We ran PBEsol (partly with r2SCAN force constants) + T-matrix and Boltzmann transport on tungsten incorporated on the gallium sublattice in gallium(III) phosphide (charge -1, no free-carrier scattering, 1e20 defects/cm³) (remark: the same calculation in r2SCAN missed its lab check on dopants that give free carriers; the defect's scattering is probably a little low; from a small supercell, whose images affect the defect strongly) and found that its average rate of phonon scattering by defects at 0.5 THz is 0.034 ns⁻¹, its average rate of phonon scattering by defects at 1 THz is 0.65 ns⁻¹, its average rate of phonon scattering by defects at 1.5 THz is 5.4 ns⁻¹, its average rate of phonon scattering by defects at 2 THz is 53 ns⁻¹ and its average rate of phonon scattering by defects at 3 THz is 55 ns⁻¹.
We ran HSE06 (partly with r2SCAN force constants) + T-matrix and Boltzmann transport on interstitial H in zinc-blende BP in F-43m (charge -1, no free-carrier scattering, 1e20 defects/cm³) (remark: the same calculation in r2SCAN missed its lab check on dopants that give free carriers; from a small supercell, whose images affect the defect strongly) and found that its average rate of phonon scattering by defects at 1.5 THz is 0.0095 ns⁻¹, its average rate of phonon scattering by defects at 2 THz is 0.031 ns⁻¹, its average rate of phonon scattering by defects at 3 THz is 0.19 ns⁻¹, its average rate of phonon scattering by defects at 4 THz is 0.94 ns⁻¹, its average rate of phonon scattering by defects at 6 THz is 71 ns⁻¹ and its average rate of phonon scattering by defects at 8 THz is 93 ns⁻¹.
When silicon incorporated on the aluminum sublattice in aluminum arsenide (charge +1, no free-carrier scattering, 1e20 defects/cm³) is calculated with r2SCAN + T-matrix and Boltzmann transport (remark: this method missed its lab check on dopants that give free carriers; the defect's scattering is probably a little low), the average rate of phonon scattering by defects at 0.5 THz is 0.0016 ns⁻¹, the average rate of phonon scattering by defects at 1 THz is 0.029 ns⁻¹, the average rate of phonon scattering by defects at 1.5 THz is 0.19 ns⁻¹, the average rate of phonon scattering by defects at 2 THz is 1.2 ns⁻¹, the average rate of phonon scattering by defects at 3 THz is 16 ns⁻¹ and the average rate of phonon scattering by defects at 4 THz is 18 ns⁻¹.
We ran PBEsol (partly with r2SCAN force constants) + T-matrix and Boltzmann transport on Cl on As's site in zinc-blende InAs in F-43m (charge +2, no free-carrier scattering, 1e20 defects/cm³) (remark: the same calculation in r2SCAN missed its lab check on dopants that give free carriers; the defect's scattering is probably a little low; the host's gap nearly or wholly closes in this functional) and found that its average rate of phonon scattering by defects at 0.5 THz is 0.35 ns⁻¹, its average rate of phonon scattering by defects at 1 THz is 16 ns⁻¹, its average rate of phonon scattering by defects at 1.5 THz is 54 ns⁻¹ and its average rate of phonon scattering by defects at 2 THz is 33 ns⁻¹.
We ran r2SCAN + T-matrix and Boltzmann transport on fluorine incorporated on the nitrogen sublattice in boron nitride in F$\bar{4}$3m, no. 216 (charge +2, no free-carrier scattering, 1e20 defects/cm³) (remark: this method missed its lab check on dopants that give free carriers; the defect's scattering is probably a little low) and found that its average rate of phonon scattering by defects at 3 THz is 0.59 ns⁻¹, its average rate of phonon scattering by defects at 4 THz is 2.7 ns⁻¹, its average rate of phonon scattering by defects at 6 THz is 170 ns⁻¹, its average rate of phonon scattering by defects at 8 THz is 55 ns⁻¹, its average rate of phonon scattering by defects at 12 THz is 42 ns⁻¹ and its average rate of phonon scattering by defects at 16 THz is 100 ns⁻¹.
When carbon incorporated on the gallium sublattice in corundum-type gallia (charge +1, C relaxed off the site, no free-carrier scattering, 1e20 defects/cm³) is calculated with HSE06 (partly with r2SCAN force constants) + T-matrix and Boltzmann transport (remark: the same calculation in r2SCAN missed its lab check on dopants that give free carriers; the defect's scattering is probably a little low), the average rate of phonon scattering by defects at 1.5 THz is 6.7 ns⁻¹, the average rate of phonon scattering by defects at 2 THz is 21 ns⁻¹, the average rate of phonon scattering by defects at 3 THz is 100 ns⁻¹, the average rate of phonon scattering by defects at 4 THz is 140 ns⁻¹, the average rate of phonon scattering by defects at 6 THz is 150 ns⁻¹ and the average rate of phonon scattering by defects at 8 THz is 180 ns⁻¹.
We ran r2SCAN + T-matrix and Boltzmann transport on B on Si's site in zinc-blende GeSi in F-43m (ordered model, charge -1, no free-carrier scattering, 1e20 defects/cm³) (remark: this method missed its lab check on dopants that give free carriers; the real, disordered material conducts heat much less well) and found that its average rate of phonon scattering by defects at 0.5 THz is 0.00098 ns⁻¹, its average rate of phonon scattering by defects at 1 THz is 0.018 ns⁻¹, its average rate of phonon scattering by defects at 1.5 THz is 0.12 ns⁻¹, its average rate of phonon scattering by defects at 2 THz is 0.58 ns⁻¹, its average rate of phonon scattering by defects at 3 THz is 13 ns⁻¹ and its average rate of phonon scattering by defects at 4 THz is 40 ns⁻¹.
When indium incorporated on the hafnium sublattice in baddeleyite-type hafnium dioxide (charge -1, no free-carrier scattering, 1e20 defects/cm³) is calculated with PBEsol (partly with r2SCAN force constants) + T-matrix and Boltzmann transport (remark: the same calculation in r2SCAN missed its lab check on dopants that give free carriers; the defect's scattering is probably a little low; the host's anharmonic force constants fit less well than usual), the average rate of phonon scattering by defects at 1.5 THz is 1.2 ns⁻¹, the average rate of phonon scattering by defects at 2 THz is 3.8 ns⁻¹, the average rate of phonon scattering by defects at 3 THz is 13 ns⁻¹, the average rate of phonon scattering by defects at 4 THz is 22 ns⁻¹, the average rate of phonon scattering by defects at 6 THz is 19 ns⁻¹ and the average rate of phonon scattering by defects at 8 THz is 43 ns⁻¹.
We ran HSE06 (partly with r2SCAN force constants) + T-matrix and Boltzmann transport on a substitutional boron impurity in germanium (charge -1, no free-carrier scattering, 1e20 defects/cm³) (remark: the same calculation in r2SCAN missed its lab check on dopants that give free carriers; from a small supercell, whose images affect the defect strongly) and found that its average rate of phonon scattering by defects at 0.5 THz is 0.0097 ns⁻¹, its average rate of phonon scattering by defects at 1 THz is 0.17 ns⁻¹, its average rate of phonon scattering by defects at 1.5 THz is 1.1 ns⁻¹, its average rate of phonon scattering by defects at 2 THz is 9.0 ns⁻¹, its average rate of phonon scattering by defects at 3 THz is 61 ns⁻¹ and its average rate of phonon scattering by defects at 4 THz is 92 ns⁻¹.
When interstitial hydrogen in cubic boron arsenide (neutral, 1 unpaired electron, 1e20 defects/cm³) is calculated with PBEsol (partly with r2SCAN force constants) + T-matrix and Boltzmann transport (remark: the same calculation in r2SCAN missed its lab check; leaves out scattering by the defect's spin or reorientation; from a small supercell, whose images affect the defect strongly; rough, as an atom is too loosely held to be harmonic), the average rate of phonon scattering by defects at 1.5 THz is 0.28 ns⁻¹, the average rate of phonon scattering by defects at 2 THz is 1.1 ns⁻¹, the average rate of phonon scattering by defects at 3 THz is 14 ns⁻¹, the average rate of phonon scattering by defects at 4 THz is 90 ns⁻¹, the average rate of phonon scattering by defects at 6 THz is 33 ns⁻¹ and the average rate of phonon scattering by defects at 8 THz is 25 ns⁻¹.
We ran HSE06 (partly with r2SCAN force constants) + T-matrix and Boltzmann transport on Ga on Al's site in α-Al2O3 in R-3c (neutral, 1e20 defects/cm³) (remark: the same calculation in r2SCAN missed its lab check) and found that its average rate of phonon scattering by defects at 2 THz is 0.24 ns⁻¹, its average rate of phonon scattering by defects at 3 THz is 1.7 ns⁻¹, its average rate of phonon scattering by defects at 4 THz is 9.8 ns⁻¹, its average rate of phonon scattering by defects at 6 THz is 180 ns⁻¹, its average rate of phonon scattering by defects at 8 THz is 83 ns⁻¹ and its average rate of phonon scattering by defects at 12 THz is 49 ns⁻¹.
When As on C's site in 4H-SiC in P63mc (4H polytype, hexagonal (h) C site, charge +1, no free-carrier scattering, 1e20 defects/cm³) is calculated with HSE06 (partly with r2SCAN force constants) + T-matrix and Boltzmann transport (remark: the same calculation in r2SCAN missed its lab check on dopants that give free carriers; the defect's scattering is probably a little low), the average rate of phonon scattering by defects at 2 THz is 0.51 ns⁻¹, the average rate of phonon scattering by defects at 3 THz is 3.8 ns⁻¹, the average rate of phonon scattering by defects at 4 THz is 26 ns⁻¹, the average rate of phonon scattering by defects at 6 THz is 300 ns⁻¹, the average rate of phonon scattering by defects at 8 THz is 96 ns⁻¹ and the average rate of phonon scattering by defects at 12 THz is 86 ns⁻¹.
We ran r2SCAN + T-matrix and Boltzmann transport on gold incorporated on the indium sublattice in bixbyite indium sesquioxide in Ia$\bar{3}$, no. 206 (S6-symmetric In site, charge +2, no free-carrier scattering, 1e20 defects/cm³) (remark: this method missed its lab check on dopants that give free carriers; the defect's scattering is probably a little low) and found that its average rate of phonon scattering by defects at 0.5 THz is 0.044 ns⁻¹, its average rate of phonon scattering by defects at 1 THz is 0.62 ns⁻¹, its average rate of phonon scattering by defects at 1.5 THz is 2.9 ns⁻¹, its average rate of phonon scattering by defects at 2 THz is 9.5 ns⁻¹, its average rate of phonon scattering by defects at 3 THz is 28 ns⁻¹ and its average rate of phonon scattering by defects at 4 THz is 47 ns⁻¹.
We ran r2SCAN + T-matrix and Boltzmann transport on interstitial nitrogen in silicon (neutral, 1 unpaired electron, 1e20 defects/cm³) (remark: this method missed its lab check; leaves out scattering by the defect's spin or reorientation) and found that its average rate of phonon scattering by defects at 1 THz is 0.054 ns⁻¹, its average rate of phonon scattering by defects at 1.5 THz is 0.31 ns⁻¹, its average rate of phonon scattering by defects at 2 THz is 1.3 ns⁻¹, its average rate of phonon scattering by defects at 3 THz is 30 ns⁻¹, its average rate of phonon scattering by defects at 4 THz is 110 ns⁻¹ and its average rate of phonon scattering by defects at 6 THz is 92 ns⁻¹.
When Zr on Al's site in wurtzite AlN in P63mc (neutral, 1 unpaired electron, 1e20 defects/cm³) is calculated with r2SCAN + T-matrix and Boltzmann transport (remark: this method missed its lab check; leaves out scattering by the defect's spin or reorientation; the change in the bonds probably reaches beyond the atoms calculated; the force constants are rough), the average rate of phonon scattering by defects at 2 THz is 94 ns⁻¹, the average rate of phonon scattering by defects at 3 THz is 52 ns⁻¹, the average rate of phonon scattering by defects at 4 THz is 300 ns⁻¹, the average rate of phonon scattering by defects at 6 THz is 150 ns⁻¹, the average rate of phonon scattering by defects at 8 THz is 120 ns⁻¹ and the average rate of phonon scattering by defects at 12 THz is 130 ns⁻¹.
We ran HSE06 (partly with r2SCAN force constants) + T-matrix and Boltzmann transport on oxygen incorporated on the nitrogen sublattice in beta-silicon nitride in P6$_{3}$/m, no. 176 (2c (on the threefold axis) N site, charge +1, no free-carrier scattering, 1e20 defects/cm³) (remark: the same calculation in r2SCAN missed its lab check on dopants that give free carriers; the defect's scattering is probably a little low; this method makes the pure crystal's conductivity far too high) and found that its average rate of phonon scattering by defects at 2 THz is 0.020 ns⁻¹, its average rate of phonon scattering by defects at 3 THz is 0.34 ns⁻¹, its average rate of phonon scattering by defects at 4 THz is 0.31 ns⁻¹, its average rate of phonon scattering by defects at 6 THz is 3.9 ns⁻¹, its average rate of phonon scattering by defects at 8 THz is 14 ns⁻¹ and its average rate of phonon scattering by defects at 12 THz is 21 ns⁻¹.